Simulation summary

gas-phase dissociative ionization e⁻ + TiCl2(NMe2)2 → TiCl2(NMe2)⁺ + NMe2 + 2 e⁻ / ωB97M-V//ωB97X-D3(BJ) (remark: not checked against measurements) / thermochemical onset at 0 K: 10.75 eV
gas-phase dissociative ionization e⁻ + NMe2Pr → (CH3)2NCHCH2CH3 + H⁺ + 2 e⁻, parent molecule: N,N-dimethylpropylamine / CCSD(T)//ωB97X-D3(BJ) / thermochemical onset at 0 K: 17.52 eV
e + InF(NH2)2 → F + In(NH2)2+ + 2e (dissociative ionization, gas phase) / r²SCAN-D4//ωB97X-D3(BJ) (remark: not checked against measurements) / thermochemical onset at 0 K: 11.56 eV
AsO⁻ formation by electron attachment to gas-phase As(O)H with loss of a neutral hydrogen atom / PBE0-D3(BJ)//ωB97X-D3(BJ) (remark: not checked against measurements) / thermochemical onset at 0 K: 1.00 eV
fragmentation of gaseous SiH3(NC4H8) into SiH3 and NC4H8⁻ upon electron capture, ligand: pyrrolidino / CCSD(T)//ωB97X-D3(BJ) (remark: not checked against measurements) / thermochemical onset at 0 K: 3.18 eV
the gas-phase dissociative ionization e⁻ + Sc(SH)3 → Sc(SH)2⁺ + SH + 2 e⁻ / B2GP-PLYP-D3(BJ)//ωB97X-D3(BJ) (remark: not checked against measurements) / thermochemical onset at 0 K: 10.70 eV
gas-phase electron-impact dissociative ionization e + Pt(CO)2(PH3) → Pt(CO)(PH3)⁺ + CO + 2e / ωB97M-V//ωB97X-D3(BJ) (remark: not checked against measurements) / thermochemical onset at 0 K: 8.69 eV
gas-phase dissociative electron attachment e⁻ + Si(CH2tBu)F3 → SiF3⁻ + CH2tBu / ωB97M-V//ωB97X-D3(BJ) (remark: not checked against measurements) / thermochemical onset at 0 K: 1.77 eV
dissociative (e,2e) reaction of gas-phase TiCl2Br leading to neutral TiCl2 and the Br⁺ ion / r²SCAN-D4//ωB97X-D3(BJ) (remark: not checked against measurements) / thermochemical onset at 0 K: 15.87 eV
gas-phase dissociative ionization e⁻ + Sn(dmamp) → Sn + dmamp⁺ (rearranged) + 2 e⁻, dmamp: 1-dimethylamino-2-methyl-2-propoxo / r²SCAN-D4//ωB97X-D3(BJ) (remark: not checked against measurements; an atom's spin-orbit lowering may be too small) / thermochemical onset at 0 K: 8.53 eV
gas-phase dissociative ionization e⁻ + Et2S2 → CH3CH2S⁺ (rearranged) + CH3CH2S + 2 e⁻, parent molecule: diethyl disulfide / PBE0-D3(BJ)//ωB97X-D3(BJ) (remark: not checked against measurements) / thermochemical onset at 0 K: 9.97 eV
polar dissociation of an isolated CH2Cl molecule to CH2⁺ and Cl⁻ by electron impact / CCSD(T)//ωB97X-D3(BJ) (remark: not checked against measurements) / thermochemical onset at 0 K: 10.81 eV